Calculated properties

Compound	System	Method	Remark	Result
transformation of W(O)<sub>2</sub>(OH)(NHW(O)<sub>2</sub>(OH)) into W(O)<sub>2</sub>(OH)(NH<sub>2</sub>) and W(O)<sub>2</sub>Cl(OH) by reaction with HCl under aqueous conditions	undissociated solutes at 1 mol L⁻¹ in pure water, no explicit solvent molecules	ωB97M-V/SMD//B3LYP-D4	checked against only a few measurements	ΔG of reaction (25 °C) -54.2 kJ mol⁻¹; electronic reaction energy ΔE -60.3 kJ mol⁻¹
formation of CH<sub>3</sub>F and SiF(OH)<sub>3</sub> from HF and Si(OH)<sub>3</sub>(CH<sub>2</sub>F) in aqueous solution	undissociated solutes at 1 mol L⁻¹ in pure water, no explicit solvent molecules	r²SCAN-D4/SMD//B3LYP-D4	checked against only a few measurements; the continuum hydrates HF too weakly	ΔG of reaction (25 °C) -161.5 kJ mol⁻¹
the aqueous reaction HOCl + GeH4 → HCl + GeH3(OH)	undissociated molecules at 1 mol/L in pure water, no explicit solvent	ωB97M-V/SMD//B3LYP-D4	checked against only a few measurements	ΔG of reaction (25 °C) -271.1 kJ mol⁻¹; electronic reaction energy ΔE -277.3 kJ mol⁻¹
reaction between CH<sub>3</sub>COOH and SiF(OSiH<sub>3</sub>)<sub>3</sub> in aqueous solution giving SiF(OSiH<sub>3</sub>)<sub>2</sub>(OC(O)(CH<sub>3</sub>)) and SiH<sub>3</sub>(OH)	undissociated solutes at 1 mol L⁻¹ in pure water, no explicit solvent molecules	r²SCAN-D4/SMD//B3LYP-D4	checked against only a few measurements	ΔG of reaction (25 °C) 30.5 kJ mol⁻¹
formation of CH<sub>3</sub>F and SiF<sub>3</sub>(OH) from SiF<sub>3</sub>(CH<sub>2</sub>F) and H<sub>2</sub>O in aqueous solution	undissociated solutes at 1 mol L⁻¹ in pure water, no explicit solvent molecules	LC-ωPBE-D3(BJ)/SMD//B3LYP-D4	checked against only a few measurements	ΔG of reaction (25 °C) -118.1 kJ mol⁻¹
formation of SeH(GeH<sub>3</sub>) and GeH<sub>2</sub>(OH)<sub>2</sub> from H<sub>2</sub>O and Se(GeH<sub>3</sub>)(GeH<sub>2</sub>OH) in aqueous solution	undissociated solutes at 1 mol L⁻¹ in pure water, no explicit solvent molecules	ωB97M-V/SMD//B3LYP-D4	checked against only a few measurements	ΔG of reaction (25 °C) 15.0 kJ mol⁻¹; electronic reaction energy ΔE 36.2 kJ mol⁻¹
the aqueous reaction C2H10O3Si3 (SMILES C[Si]1(C)O[SiH2]O[SiH2]O1) + H3PO4 → Si(CH3)2(OP(O)(OH)2)(OSiH2OSiH2OH)	undissociated molecules at 1 mol/L in pure water, no explicit solvent	DLPNO-CCSD(T)/CBS//B3LYP-D4 plus ωB97M-V/SMD solvation	checked against only a few measurements	ΔG of reaction (25 °C) 5.4 kJ mol⁻¹
formation of CH<sub>3</sub>COOH and SiH(OH)(NH<sub>2</sub>)<sub>2</sub> from CH<sub>3</sub>C(O)OOH and SiH<sub>2</sub>(NH<sub>2</sub>)<sub>2</sub> in aqueous solution	undissociated solutes at 1 mol L⁻¹ in pure water, no explicit solvent molecules	ωB97M-V/SMD//B3LYP-D4	checked against only a few measurements	ΔG of reaction (25 °C) -449.7 kJ mol⁻¹; electronic reaction energy ΔE -459.2 kJ mol⁻¹
the aqueous reaction HF + H4F2N2Si2 (SMILES F[Si]1(F)N[SiH2]N1) → SiF3(NHSiH2NH2)	undissociated molecules at 1 mol/L in pure water, no explicit solvent	PBE0-D3(BJ)/SMD//B3LYP-D4	checked against only a few measurements; the continuum hydrates HF too weakly	ΔG of reaction (25 °C) -118.3 kJ mol⁻¹
reaction of H<sub>3</sub>PO<sub>4</sub> with Ge(OH)(SiH<sub>3</sub>)<sub>3</sub> in aqueous solution to form H<sub>2</sub>O and P(O)(OH)<sub>2</sub>(OGe(SiH<sub>3</sub>)<sub>3</sub>)	undissociated solutes at 1 mol L⁻¹ in pure water, no explicit solvent molecules	r²SCAN-D4/SMD//B3LYP-D4	checked against only a few measurements	ΔG of reaction (25 °C) -12.1 kJ mol⁻¹
HCl + Al(OH)2(AsH2)(H2O) reaction yielding AsH3 + AlCl(OH)2(H2O) in water	undissociated solutes at 1 mol L⁻¹ in pure water, no explicit solvent molecules	ωB97M-V/SMD//B3LYP-D4	checked against only a few measurements	ΔG of reaction (25 °C) -123.7 kJ mol⁻¹; electronic reaction energy ΔE -121.5 kJ mol⁻¹
the aqueous reaction HF + Ge(GeH3)3(OGeH3) → GeF(GeH3)3 + GeH3(OH)	undissociated molecules at 1 mol/L in pure water, no explicit solvent	ωB97M-V/SMD//B3LYP-D4	checked against only a few measurements; the continuum hydrates HF too weakly	ΔG of reaction (25 °C) -38.4 kJ mol⁻¹; electronic reaction energy ΔE -29.2 kJ mol⁻¹